Computed values

[GLLB-SC] B8 BaO, at 16 GPa (remark: doubtful): orientationally averaged effective hole mass (harmonic average) = 0.899 m_0
[HSE06+D3(BJ)] C10H8BrN3O2 (P21/m), -1% biaxial strain in the (001) plane (remark: doubtful: the k-points may have missed a band edge, or a crossing of bands): orientationally averaged effective hole mass (harmonic average) = 4.278 m_0
[PBEsol+SOC] YAlB2O6 (R-3) (remark: doubtful): orientationally averaged effective hole mass (harmonic average) = 1.328 m_0
[HLE17] trigonal NaSrSbCl6 (P312) (remark: doubtful): orientationally averaged effective hole mass (harmonic average) = 1.933 m_0
[BEEF-vdW] tetragonal LuAgS2 (I41md): orientationally averaged effective hole mass (harmonic average) = 0.577 m_0
[PBEsol+D3(BJ)] α-Al4SiC4, at 1.5 GPa: orientationally averaged effective hole mass (harmonic average) = 1.076 m_0
[rVV10] triclinic C18H10Cl2O2S2 (P-1), at 1 GPa (remark: doubtful): orientationally averaged effective hole mass (harmonic average) = 4.242 m_0
[rVV10] monoclinic C10H24N2O4 (C2/m) (remark: doubtful): orientationally averaged effective hole mass (harmonic average) = 4.130 m_0
[HSE06] rhombohedral CsBiSSe (R3m), -1.6% biaxial strain in the (0001) plane (remark: doubtful): orientationally averaged effective hole mass (harmonic average) = 0.647 m_0
[vdW-DF-C09] LiVRhTl (F-43m), on the lattice of LiTaRhTl: orientationally averaged effective hole mass (harmonic average) = 0.332 m_0, polycrystalline shear modulus in the Voigt-Reuss-Hill approximation = 17.96 GPa, E_VRH = 50.95 GPa, c11 = 135.3 GPa, c12 = 89.09 GPa
[r2SCAN+rVV10] rhombohedral SnAt2 (R-3m): orientationally averaged effective hole mass (harmonic average) = 0.466 m_0
[PBEsol] hexagonal ZnCN2 (P63/mmc) (remark: doubtful): orientationally averaged effective hole mass (harmonic average) = 1.091 m_0
[r2SCAN+D3(BJ)] triclinic C26H26F2N2S3 (P-1) (remark: doubtful): orientationally averaged effective hole mass (harmonic average) = 2.783 m_0
[MGGAC] orthorhombic CaAg2SnS4 (I222): orientationally averaged effective hole mass (harmonic average) = 0.532 m_0
[PBEsol] monoclinic Li2InGaSe2Te2 (C2): orientationally averaged effective hole mass (harmonic average) = 0.372 m_0, polycrystalline shear modulus in the Voigt-Reuss-Hill approximation = 13.28 GPa, E_VRH = 34.98 GPa, Poisson's ratio from the Hill-averaged bulk and shear moduli = 0.317, longitudinal wave velocity of the polycrystalline aggregate = 3.277 km s⁻¹
[LAK] tetragonal Sr2TeSe2 (I4/mmm): orientationally averaged effective hole mass (harmonic average) = 0.633 m_0
[r2SCAN] rhombohedral SnS2 (R-3m), at 1 GPa: orientationally averaged effective hole mass (harmonic average) = 0.752 m_0
[WC] SrZnGe2O6 (R-3): orientationally averaged effective hole mass (harmonic average) = 2.059 m_0
[SG4] triclinic Cs2Cu2ZrTe4 (P1) (remark: doubtful): orientationally averaged effective hole mass (harmonic average) = 0.547 m_0
[rev-vdW-DF2] SnAsS3 (R-3): orientationally averaged effective hole mass (harmonic average) = 0.728 m_0
[v2-sregTM] titanite-type CaSi2O5 (remark: doubtful): orientationally averaged effective hole mass (harmonic average) = 2.450 m_0
[PBEsol] AgRhGeS4 (Imma): orientationally averaged effective hole mass (harmonic average) = 0.601 m_0, median optical transition energy E_med = 3.338 eV
[HSE06] hexagonal K2ScInO4 (P-6m2), +1% biaxial strain in the (0001) plane (remark: doubtful): orientationally averaged effective hole mass (harmonic average) = 1.243 m_0
[TASK] tetragonal Li2CaNb2O7 (I4/mmm): orientationally averaged effective hole mass (harmonic average) = 1.773 m_0
[PBEsol] rhombohedral RbBrI6 (R-3m): orientationally averaged effective hole mass (harmonic average) = 1.435 m_0
[r2SCAN] monoclinic Ag3LaGa2O6 (C2/m), +1% uniaxial strain along [100] (remark: doubtful): orientationally averaged effective hole mass (harmonic average) = 1.417 m_0
[r2SCAN] rhombohedral LaSn2NbO6 (R-3): orientationally averaged effective hole mass (harmonic average) = 0.690 m_0
[rev-vdW-DF2] tetragonal SnO (I4/m): orientationally averaged effective hole mass (harmonic average) = 1.009 m_0
[optB88-vdW] monoclinic C6H8N2O2 (P21/c), +2.4% biaxial strain in the (001) plane, other dimensions held: orientationally averaged effective hole mass (harmonic average) = 3.354 m_0
[LDA] triclinic C4H5N3O5 (P-1), at 2 GPa (remark: doubtful): orientationally averaged effective hole mass (harmonic average) = 3.056 m_0
[PBEsol+D3(BJ)] monoclinic C32H22O2 (P21/c): orientationally averaged effective hole mass (harmonic average) = 0.978 m_0
[HSE06] rhombohedral PdGeF6 (R-3m) (remark: doubtful): orientationally averaged effective hole mass (harmonic average) = 3.045 m_0